DFT results

Q: What does DFT-PBEsol give for GaAl3As4 (11-20) [P-3m1] (5.6 Å thick film)?
A: The surface energy is 0.70 J/m^2.

Task: estimate the DFT-r2SCAN result for neutral Vac_As (next to 1 Ga and 3 In) in InGaAs2 [R3m] (32-atom host supercell, chemical potentials taken from the elemental phases) (remark: doubtful: it includes the strain energy of another functional's geometry).
Answer: formation energy 2.81 eV

Q: What does MACE-MPA-0 (machine-learned potential) give for As_Sb in Al3InSb4 [P-43m] (1 of 16 replaced)?
A: The energy of substitution is -0.34 eV.

Task: estimate the MACE-MPA-0+D3(BJ) (machine-learned potential) result for Sc4InN5 [C2/m].
Answer: enthalpy of formation -1.67 eV atom⁻¹

Q: What does DFT (LDA) give for a 2D form of SnSiS2Te2 [Pm] (3-layer slab) (remark: doubtful)?
A: The vacuum work function is 5.42 eV.

Q: What does rev-vdW-DF2 give for a sheet of MoSeTe [P63mc] (3 layers)?
A: The cleavage energy is 0.46 J/m^2.

Q: What does DFT (LDA) give for Mg2Cd2ZnHgTe6 [C2]?
A: The mean separation ⟨d⟩ between mercury and its 4 closest neighbors is 2.794 angstrom and the mean separation ⟨d⟩ between zinc and its 4 closest neighbors is 2.612 angstrom.

Q: What does DFT-PBEsol give for the (010) surface of AuCuIn2O4 [C2/m] (5.0 Å film)?
A: The E_vac − E_VBM is 4.63 eV.

Task: estimate the PET-MAD-S 1.6 (machine-learned potential) result for Pt10AuAlAs2 [Pmmm].
Answer: G_VRH 56.20 GPa, Hill Young's modulus EH 153.4 GPa and highest zone-center phonon frequency of the computed cell 229.5 cm⁻¹

Q: What does LAK give for Mg5Al3 [C2]?
A: The average DOS within approximately ±0.4 eV of the Fermi level is 0.395 states/eV per atom.

Task: estimate the RPBE+D3 result for SrAg2Si2 [I4/mmm].
Answer: average DOS within approximately ±0.4 eV of the Fermi level 0.306 states/eV per atom

Q: What does DFT (LDA) give for the (010) surface of HfZr2CN2 [Imm2] (9.2 Å film)?
A: The average DOS within approximately ±0.2 eV of the Fermi level is 0.207 states/eV per atom.